Relaxed structures from a DFT study of Si3H8 adsorbed on Ru/Si-terminated CsCl-type RuSi(110) precovered with 12.3 O per nm²

They can include metastable forms and reference structures, such as a clean host or a free molecule. Learned potentials proposed many of the starting structures, and made any amorphous part.

A slab (H8O12Ru32Si35), relaxed in rev-vdW-DF2 with the first 32 atoms held:
87
Lattice="10.1525 0 0 -3.3842 9.5719 0 0 0 25" pbc="T T F"
Ru 0.846 1.196 6
Si 3.384 1.196 6
Ru 5.922 1.196 6
Si 8.46 1.196 6
Si 0 3.59 6
Ru 2.538 3.59 6
Si 5.076 3.59 6
Ru 7.614 3.59 6
Ru -0.846 5.982 6
Si 1.692 5.982 6
Ru 4.23 5.982 6
Si 6.768 5.982 6
Si -1.692 8.375 6
Ru 0.846 8.375 6
Si 3.384 8.375 6
Ru 5.922 8.375 6
Si 0 0 8.072
Ru 2.538 0 8.072
Si 5.076 0 8.072
Ru 7.614 0 8.072
Ru -0.846 2.393 8.072
Si 1.692 2.393 8.072
Ru 4.23 2.393 8.072
Si 6.768 2.393 8.072
Si -1.692 4.786 8.072
Ru 0.846 4.786 8.072
Si 3.384 4.786 8.072
Ru 5.922 4.786 8.072
Ru -2.538 7.179 8.072
Si 0 7.179 8.072
Ru 2.538 7.179 8.072
Si 5.076 7.179 8.072
Ru 0.826 1.186 10.015
Ru 2.514 3.576 10.009
Ru 4.212 5.972 10.015
Ru 5.897 8.363 10.008
Ru 5.904 1.141 10.093
Si 8.508 1.199 10.104
Si 3.425 1.279 10.141
Ru 7.61 3.519 10.082
Si 0.051 3.601 10.108
Ru -0.866 5.928 10.093
Si 1.74 5.985 10.103
Si 6.807 6.065 10.14
Ru 0.842 8.305 10.082
Si 3.434 8.387 10.108
Si 5.124 3.668 10.153
Si -1.642 8.453 10.151
Ru 4.281 2.605 12.048
Ru -2.492 7.397 12.047
Ru 7.743 0.089 12.105
Ru 2.583 0.243 12.078
Ru -0.73 2.486 12.101
Ru 0.974 4.875 12.101
Ru 5.971 5.03 12.079
Ru 2.657 7.272 12.1
Si 5.492 0.71 12.626
Si 7.172 3.097 12.613
Si -1.277 5.506 12.618
Si 0.408 7.889 12.624
O 9.348 0.727 13.141
O 2.587 5.509 13.128
O 0.864 3.141 13.164
O 4.248 7.928 13.17
O 8.009 4.35 13.547
O 6.372 1.913 13.561
Si 2.136 2.107 13.569
Si 4.027 4.729 13.561
O -0.383 6.694 13.565
Si 5.519 6.891 13.573
O 1.249 9.129 13.562
Si -2.746 9.519 13.561
O 3.323 3.234 14.128
O 6.701 8.027 14.13
O 1.34 1.047 14.663
O 4.719 5.832 14.665
H 1.183 4.798 15.489
H 8.74 2.455 15.684
H 7.847 6.199 15.855
H 6.494 3.007 16.424
H 1.134 7.058 16.368
Si 0.729 5.644 16.634
Si 7.947 3.143 16.748
Si -1.591 5.405 16.902
H 1.43 5.161 17.862
H 8.217 2.453 18.046
H -2.001 5.949 18.235

A slab (H8O12Ru32Si35), relaxed in rev-vdW-DF2 with the first 32 atoms held:
87
Lattice="10.1525 0 0 -3.3842 9.5719 0 0 0 25" pbc="T T F"
Ru 0.846 1.196 6
Si 3.384 1.196 6
Ru 5.922 1.196 6
Si 8.46 1.196 6
Si 0 3.59 6
Ru 2.538 3.59 6
Si 5.076 3.59 6
Ru 7.614 3.59 6
Ru -0.846 5.982 6
Si 1.692 5.982 6
Ru 4.23 5.982 6
Si 6.768 5.982 6
Si -1.692 8.375 6
Ru 0.846 8.375 6
Si 3.384 8.375 6
Ru 5.922 8.375 6
Si 0 0 8.072
Ru 2.538 0 8.072
Si 5.076 0 8.072
Ru 7.614 0 8.072
Ru -0.846 2.393 8.072
Si 1.692 2.393 8.072
Ru 4.23 2.393 8.072
Si 6.768 2.393 8.072
Si -1.692 4.786 8.072
Ru 0.846 4.786 8.072
Si 3.384 4.786 8.072
Ru 5.922 4.786 8.072
Ru -2.538 7.179 8.072
Si 0 7.179 8.072
Ru 2.538 7.179 8.072
Si 5.076 7.179 8.072
Ru 0.834 1.188 10.036
Ru 7.613 3.555 10.048
Ru -0.821 6.026 10.045
Ru 4.211 5.994 10.013
Ru 5.907 8.385 10.01
Si 8.487 1.139 10.113
Ru 5.933 1.173 10.115
Si 0.029 3.586 10.117
Ru 2.542 3.593 10.061
Si 5.019 3.56 10.102
Si 6.761 5.986 10.093
Si 3.432 8.332 10.136
Ru 0.887 8.392 10.062
Si 1.751 5.979 10.193
Si -1.686 8.435 10.192
Si 3.308 1.217 10.263
Ru -0.845 2.391 12.031
Ru 5.876 4.887 12.015
Ru 0.75 4.852 12.094
Ru 7.44 7.206 12.052
Si 1.638 9.544 12.099
Ru 7.546 0.001 12.185
Ru 2.406 7.284 12.22
Ru -0.733 9.4 12.2
Ru 4.327 2.315 12.254
Si 6.942 2.741 12.27
Si -0.402 6.958 12.423
O 4.16 4.324 12.854
O 0.791 3.024 13.032
O 9.236 0.671 13.109
O 4.24 7.729 13.093
Si 2.184 2.247 13.542
O 2.036 5.725 13.521
Si -3.068 9.174 13.484
Si 7.778 5.126 13.562
O 7.823 3.428 13.663
O -0.797 5.725 13.671
O 1.522 0.732 14.081
H 4.902 2.008 14.119
Si 3.291 4.853 14.138
Si 5.511 6.779 14.055
H 6.813 0.64 14.639
O 6.272 8.217 14.606
O 2.671 3.416 14.725
O 6.763 5.719 14.706
O 4.268 5.931 14.898
Si 5.636 1.301 15.311
H 0.375 8.232 15.25
Si 0.821 9.252 16.242
H 7.639 3.457 16.61
H 3.025 0.37 16.84
Si 6.28 2.927 16.895
H 5.261 4.013 16.919
H 1.612 8.589 17.321
H 6.283 2.226 18.216

A slab (H8O12Ru32Si35), relaxed in rev-vdW-DF2 with the first 32 atoms held:
87
Lattice="10.1525 0 0 -3.3842 9.5719 0 0 0 25" pbc="T T F"
Ru 0.846 1.196 6
Si 3.384 1.196 6
Ru 5.922 1.196 6
Si 8.46 1.196 6
Si 0 3.59 6
Ru 2.538 3.59 6
Si 5.076 3.59 6
Ru 7.614 3.59 6
Ru -0.846 5.982 6
Si 1.692 5.982 6
Ru 4.23 5.982 6
Si 6.768 5.982 6
Si -1.692 8.375 6
Ru 0.846 8.375 6
Si 3.384 8.375 6
Ru 5.922 8.375 6
Si 0 0 8.072
Ru 2.538 0 8.072
Si 5.076 0 8.072
Ru 7.614 0 8.072
Ru -0.846 2.393 8.072
Si 1.692 2.393 8.072
Ru 4.23 2.393 8.072
Si 6.768 2.393 8.072
Si -1.692 4.786 8.072
Ru 0.846 4.786 8.072
Si 3.384 4.786 8.072
Ru 5.922 4.786 8.072
Ru -2.538 7.179 8.072
Si 0 7.179 8.072
Ru 2.538 7.179 8.072
Si 5.076 7.179 8.072
Ru 0.819 1.189 10.01
Ru 2.52 3.579 10.016
Ru 4.206 5.977 10.013
Ru 5.892 8.371 10.006
Ru 5.898 1.136 10.089
Si 8.506 1.208 10.111
Si 3.42 1.275 10.147
Ru 7.593 3.518 10.084
Si 0.048 3.6 10.11
Si 5.103 3.673 10.144
Ru -0.857 5.917 10.081
Si 1.733 6 10.102
Si 6.789 6.063 10.113
Ru 0.831 8.32 10.08
Si -1.652 8.447 10.139
Si 3.428 8.392 10.103
Ru -2.488 7.371 12.047
Ru 7.73 0.094 12.101
Ru 2.603 0.171 12.058
Ru -0.735 2.493 12.097
Ru 4.329 2.591 12.076
Ru 0.976 4.889 12.09
Ru 5.998 5.042 12.086
Ru 2.658 7.285 12.092
Si 5.475 0.65 12.677
Si 7.16 3.097 12.671
Si -1.272 5.476 12.694
Si 0.42 7.849 12.716
O 9.34 0.732 13.149
O 0.9 3.12 13.141
O 2.603 5.512 13.112
O 4.261 7.92 13.147
Si 2.273 2.214 13.379
Si -2.88 9.322 13.471
O 6.392 1.865 13.585
O 8.145 4.221 13.608
Si 4.042 4.751 13.562
O -0.306 6.601 13.642
Si 5.544 6.932 13.648
O 1.38 9 13.645
O 1.611 0.842 14.214
O 3.351 3.28 14.187
O 6.56 8.084 14.407
O 4.717 5.842 14.67
H 1.126 4.763 15.508
H 8.731 2.173 15.663
H 7.699 5.875 15.911
H -0.857 7.595 16.551
Si 0.332 4.608 16.767
H 0.499 1.407 16.924
Si -0.577 2.444 16.865
Si -1.365 6.226 16.87
H 1.272 4.793 17.918
H 8.72 2.31 18.082
H -1.946 6.235 18.247

A slab (H8O12Ru32Si35), relaxed in rev-vdW-DF2 with the first 32 atoms held:
87
Lattice="10.1525 0 0 -3.3842 9.5719 0 0 0 25" pbc="T T F"
Ru 0.846 1.196 6
Si 3.384 1.196 6
Ru 5.922 1.196 6
Si 8.46 1.196 6
Si 0 3.59 6
Ru 2.538 3.59 6
Si 5.076 3.59 6
Ru 7.614 3.59 6
Ru -0.846 5.982 6
Si 1.692 5.982 6
Ru 4.23 5.982 6
Si 6.768 5.982 6
Si -1.692 8.375 6
Ru 0.846 8.375 6
Si 3.384 8.375 6
Ru 5.922 8.375 6
Si 0 0 8.072
Ru 2.538 0 8.072
Si 5.076 0 8.072
Ru 7.614 0 8.072
Ru -0.846 2.393 8.072
Si 1.692 2.393 8.072
Ru 4.23 2.393 8.072
Si 6.768 2.393 8.072
Si -1.692 4.786 8.072
Ru 0.846 4.786 8.072
Si 3.384 4.786 8.072
Ru 5.922 4.786 8.072
Ru -2.538 7.179 8.072
Si 0 7.179 8.072
Ru 2.538 7.179 8.072
Si 5.076 7.179 8.072
Ru 0.816 1.193 10.005
Ru 2.512 3.582 10.011
Ru 4.211 5.972 10.018
Ru 5.898 8.37 10.013
Ru 5.907 1.142 10.079
Si 8.506 1.212 10.101
Si 3.426 1.268 10.139
Ru 7.59 3.528 10.089
Si 0.047 3.601 10.111
Si 5.111 3.669 10.147
Ru -0.867 5.911 10.083
Si 1.738 5.996 10.112
Si 6.793 6.066 10.142
Ru 0.836 8.313 10.08
Si 3.425 8.393 10.102
Si -1.67 8.455 10.116
Ru 2.592 0.185 12.045
Ru 7.731 0.108 12.089
Ru -0.729 2.491 12.098
Ru 4.301 2.562 12.06
Ru 0.957 4.885 12.1
Ru 6.023 4.983 12.077
Ru 2.664 7.285 12.093
Ru -2.468 7.426 12.084
Si 5.49 0.66 12.724
Si 7.162 3.033 12.668
Si -1.299 5.486 12.668
Si 0.421 7.871 12.717
O 9.343 0.739 13.131
O 2.591 5.514 13.142
O 4.292 7.909 13.112
O 0.881 3.124 13.161
Si 2.206 2.145 13.449
Si 3.969 4.615 13.377
O 6.462 1.81 13.644
O 8.089 4.246 13.58
O -0.342 6.624 13.617
Si 5.73 7.148 13.565
Si -2.921 9.313 13.633
O 1.4 8.983 13.662
O 3.317 3.23 14.197
O 5.03 5.686 14.193
O 1.512 0.879 14.37
O 6.402 8.242 14.671
H 9.023 2.136 15.466
H 0.961 5.117 15.685
H 5.978 3.713 16.179
H 7.446 5.652 16.15
Si 9.035 2.936 16.73
Si 7.164 4.351 16.829
H 2.066 3.303 16.853
Si 0.861 4.189 16.853
H 8.993 1.972 17.874
H 0.872 5.005 18.104
H 6.829 4.636 18.257

A slab (H8O12Ru32Si35), relaxed in rev-vdW-DF2 with the first 32 atoms held:
87
Lattice="10.1525 0 0 -3.3842 9.5719 0 0 0 25" pbc="T T F"
Ru 0.846 1.196 6
Si 3.384 1.196 6
Ru 5.922 1.196 6
Si 8.46 1.196 6
Si 0 3.59 6
Ru 2.538 3.59 6
Si 5.076 3.59 6
Ru 7.614 3.59 6
Ru -0.846 5.982 6
Si 1.692 5.982 6
Ru 4.23 5.982 6
Si 6.768 5.982 6
Si -1.692 8.375 6
Ru 0.846 8.375 6
Si 3.384 8.375 6
Ru 5.922 8.375 6
Si 0 0 8.072
Ru 2.538 0 8.072
Si 5.076 0 8.072
Ru 7.614 0 8.072
Ru -0.846 2.393 8.072
Si 1.692 2.393 8.072
Ru 4.23 2.393 8.072
Si 6.768 2.393 8.072
Si -1.692 4.786 8.072
Ru 0.846 4.786 8.072
Si 3.384 4.786 8.072
Ru 5.922 4.786 8.072
Ru -2.538 7.179 8.072
Si 0 7.179 8.072
Ru 2.538 7.179 8.072
Si 5.076 7.179 8.072
Ru 0.827 1.186 10.014
Ru 2.514 3.577 10.008
Ru 4.21 5.971 10.016
Ru 5.898 8.363 10.009
Ru 5.903 1.142 10.093
Si 8.508 1.199 10.103
Si 3.425 1.278 10.14
Ru 7.609 3.52 10.082
Si 0.051 3.602 10.106
Ru -0.866 5.928 10.093
Si 1.74 5.987 10.104
Si 6.808 6.064 10.141
Ru 0.842 8.305 10.081
Si 3.435 8.388 10.108
Si 5.125 3.666 10.152
Si -1.644 8.451 10.151
Ru 4.278 2.607 12.049
Ru -2.49 7.393 12.049
Ru 7.743 0.093 12.101
Ru 2.582 0.241 12.075
Ru -0.73 2.487 12.096
Ru 0.976 4.879 12.101
Ru 5.965 5.028 12.079
Ru 2.655 7.274 12.101
Si 5.492 0.716 12.633
Si 7.173 3.099 12.622
Si -1.274 5.505 12.628
Si 0.408 7.889 12.63
O 9.349 0.729 13.137
O 0.869 3.139 13.15
O 2.578 5.514 13.143
O 4.25 7.932 13.166
O 6.394 1.902 13.569
Si 2.139 2.108 13.561
O 8.023 4.341 13.556
Si 4.022 4.734 13.561
O -0.382 6.695 13.571
Si 5.521 6.897 13.568
O 1.258 9.126 13.565
Si -2.745 9.52 13.557
O 3.317 3.24 14.128
O 6.702 8.03 14.131
O 1.347 1.046 14.656
O 4.72 5.839 14.661
H 8.94 2.452 15.631
H 0.486 4.178 15.819
H 7.665 6.086 15.936
H 5.468 3.144 16.064
Si -0.666 3.525 16.516
Si 7.795 5.071 17.028
Si 5.786 3.898 17.315
H 4.635 4.786 17.654
H -0.163 2.885 17.769
H -2.009 5.804 18.286
H 5.965 2.901 18.415

A slab (H8O12Ru32Si35), relaxed in rev-vdW-DF2 with the first 32 atoms held:
87
Lattice="10.1525 0 0 -3.3842 9.5719 0 0 0 25" pbc="T T F"
Ru 0.846 1.196 6
Si 3.384 1.196 6
Ru 5.922 1.196 6
Si 8.46 1.196 6
Si 0 3.59 6
Ru 2.538 3.59 6
Si 5.076 3.59 6
Ru 7.614 3.59 6
Ru -0.846 5.982 6
Si 1.692 5.982 6
Ru 4.23 5.982 6
Si 6.768 5.982 6
Si -1.692 8.375 6
Ru 0.846 8.375 6
Si 3.384 8.375 6
Ru 5.922 8.375 6
Si 0 0 8.072
Ru 2.538 0 8.072
Si 5.076 0 8.072
Ru 7.614 0 8.072
Ru -0.846 2.393 8.072
Si 1.692 2.393 8.072
Ru 4.23 2.393 8.072
Si 6.768 2.393 8.072
Si -1.692 4.786 8.072
Ru 0.846 4.786 8.072
Si 3.384 4.786 8.072
Ru 5.922 4.786 8.072
Ru -2.538 7.179 8.072
Si 0 7.179 8.072
Ru 2.538 7.179 8.072
Si 5.076 7.179 8.072
Ru 0.826 1.186 10.015
Ru 2.514 3.576 10.009
Ru 4.211 5.972 10.015
Ru 5.897 8.363 10.008
Ru 5.903 1.141 10.093
Si 8.508 1.198 10.104
Si 3.424 1.279 10.14
Ru 7.609 3.519 10.081
Si 0.05 3.601 10.107
Ru -0.866 5.927 10.093
Si 1.74 5.985 10.103
Si 6.807 6.065 10.14
Ru 0.841 8.305 10.082
Si 3.434 8.387 10.108
Si 5.124 3.668 10.152
Si -1.644 8.453 10.151
Ru 4.281 2.605 12.048
Ru -2.491 7.395 12.047
Ru 7.742 0.088 12.104
Ru 2.583 0.243 12.077
Ru -0.731 2.486 12.1
Ru 0.974 4.875 12.101
Ru 5.97 5.03 12.078
Ru 2.655 7.272 12.1
Si 5.49 0.709 12.626
Si 7.17 3.096 12.613
Si -1.278 5.502 12.618
Si 0.407 7.888 12.624
O 9.347 0.727 13.139
O 2.586 5.509 13.129
O 0.864 3.141 13.163
O 4.247 7.927 13.169
O 8.011 4.347 13.548
O 6.372 1.912 13.561
Si 2.135 2.106 13.568
Si 4.026 4.729 13.561
O -0.388 6.695 13.564
Si 5.519 6.891 13.573
O 1.247 9.129 13.562
Si -2.747 9.519 13.56
O 3.322 3.234 14.129
O 6.699 8.028 14.13
O 1.34 1.046 14.661
O 4.72 5.831 14.665
H 1.166 4.794 15.492
H 8.72 2.447 15.698
H 7.83 6.192 15.85
H 6.473 3.006 16.432
H 1.113 7.057 16.363
Si 0.71 5.643 16.634
Si 7.926 3.141 16.758
Si -1.61 5.403 16.901
H 1.413 5.167 17.864
H 8.193 2.457 18.059
H -2.021 5.954 18.231

A slab (H8O12Ru32Si35), relaxed in rev-vdW-DF2 with the first 32 atoms held:
87
Lattice="10.1525 0 0 -3.3842 9.5719 0 0 0 25" pbc="T T F"
Ru 0.846 1.196 6
Si 3.384 1.196 6
Ru 5.922 1.196 6
Si 8.46 1.196 6
Si 0 3.59 6
Ru 2.538 3.59 6
Si 5.076 3.59 6
Ru 7.614 3.59 6
Ru -0.846 5.982 6
Si 1.692 5.982 6
Ru 4.23 5.982 6
Si 6.768 5.982 6
Si -1.692 8.375 6
Ru 0.846 8.375 6
Si 3.384 8.375 6
Ru 5.922 8.375 6
Si 0 0 8.072
Ru 2.538 0 8.072
Si 5.076 0 8.072
Ru 7.614 0 8.072
Ru -0.846 2.393 8.072
Si 1.692 2.393 8.072
Ru 4.23 2.393 8.072
Si 6.768 2.393 8.072
Si -1.692 4.786 8.072
Ru 0.846 4.786 8.072
Si 3.384 4.786 8.072
Ru 5.922 4.786 8.072
Ru -2.538 7.179 8.072
Si 0 7.179 8.072
Ru 2.538 7.179 8.072
Si 5.076 7.179 8.072
Ru 7.638 3.601 10.047
Ru -0.889 5.934 10.008
Ru 0.846 8.32 10.018
Si 3.369 1.013 10.132
Ru 5.947 1.183 10.113
Ru 0.829 1.286 10.112
Si 0.021 3.55 10.08
Ru 2.49 3.726 10.132
Ru 4.313 5.948 10.09
Si 6.733 5.94 10.149
Si -1.693 8.309 10.064
Ru 5.941 8.406 10.067
Si 5.13 3.542 10.246
Si 1.608 6.026 10.212
Si 3.408 8.365 10.163
Si 8.442 1.163 10.283
Ru 3.854 2.216 12.006
Si -0.914 4.804 12.048
Si 3.314 4.958 12.017
Ru -0.96 9.382 12.009
Ru -2.489 7.062 12.061
Ru 2.681 7.201 12.112
Ru 9.104 2.482 12.349
Ru 6.159 4.8 12.342
Ru 4.368 9.447 12.335
Si 6.085 1.592 12.535
Si 1.168 1.777 12.568
O 6.938 2.944 12.948
O 4.382 4.017 12.856
Si 6.615 9.021 12.866
Ru 1.153 4.607 13.048
O 7.967 5.331 12.996
O -0.803 7.615 13.032
Si 0.642 6.842 13.183
O 2.28 2.733 13.287
O 4.221 7.573 13.414
O 0.963 0.456 13.605
H 7.008 0.24 13.786
O 4.985 1.263 13.774
Si 5.533 6.672 13.781
O 1.486 8.109 13.922
O 6.696 7.807 14.06
Si 0.587 9.557 14.136
Si 8.405 1.226 14.403
O 5.704 5.306 14.527
Si -0.332 3.518 14.611
H 9.227 0.36 15.294
H 7.377 1.883 15.262
H -1.428 4.279 15.269
O 3.113 0.065 15.406
Si 1.962 5.068 15.37
H 2.733 6.343 15.422
H 0.377 2.648 15.604
H 2.841 3.898 15.642
H 0.895 5.173 16.417

A slab (O12Ru32Si32), relaxed in rev-vdW-DF2 with the first 32 atoms held:
76
Lattice="10.1525 0 0 -3.3842 9.5719 0 0 0 25" pbc="T T F"
Ru 0.846 1.196 6
Si 3.384 1.196 6
Ru 5.922 1.196 6
Si 8.46 1.196 6
Si 0 3.59 6
Ru 2.538 3.59 6
Si 5.076 3.59 6
Ru 7.614 3.59 6
Ru -0.846 5.982 6
Si 1.692 5.982 6
Ru 4.23 5.982 6
Si 6.768 5.982 6
Si -1.692 8.375 6
Ru 0.846 8.375 6
Si 3.384 8.375 6
Ru 5.922 8.375 6
Si 0 0 8.072
Ru 2.538 0 8.072
Si 5.076 0 8.072
Ru 7.614 0 8.072
Ru -0.846 2.393 8.072
Si 1.692 2.393 8.072
Ru 4.23 2.393 8.072
Si 6.768 2.393 8.072
Si -1.692 4.786 8.072
Ru 0.846 4.786 8.072
Si 3.384 4.786 8.072
Ru 5.922 4.786 8.072
Ru -2.538 7.179 8.072
Si 0 7.179 8.072
Ru 2.538 7.179 8.072
Si 5.076 7.179 8.072
Ru 0.837 1.19 10.033
Ru 2.535 3.608 10.036
Ru -0.827 6.027 10.047
Ru 4.218 6.005 10.016
Ru 5.911 8.383 10.017
Si 8.483 1.135 10.111
Ru 5.936 1.157 10.088
Ru 7.606 3.549 10.063
Si 0.029 3.586 10.107
Si 5.03 3.575 10.089
Si 6.759 5.975 10.122
Si 3.425 8.343 10.136
Ru 0.883 8.391 10.07
Si 3.308 1.207 10.229
Si 1.749 5.979 10.186
Si -1.692 8.434 10.193
Ru -0.84 2.397 12.016
Ru 5.849 4.85 12.047
Ru 4.295 2.327 12.149
Ru 0.755 4.847 12.082
Ru 7.461 7.196 12.05
Si 5.047 0.03 12.161
Ru 7.532 0.005 12.183
Ru 2.392 7.288 12.223
Ru -0.725 9.405 12.203
Si 6.903 2.656 12.315
Si -0.375 6.973 12.391
O 4.134 4.27 12.867
O 0.816 3.019 13.006
O 9.222 0.68 13.114
O 4.212 7.734 13.112
Si -3.04 9.219 13.412
Si 2.207 2.236 13.546
Si 7.787 5.041 13.523
O 2.033 5.705 13.501
O 7.886 3.36 13.645
O -0.847 5.753 13.64
Si 5.462 6.721 13.975
O 1.515 0.738 14.081
Si 3.272 4.825 14.148
O 6.368 8.113 14.433
O 6.702 5.62 14.601
O 2.658 3.396 14.734
O 4.246 5.913 14.883
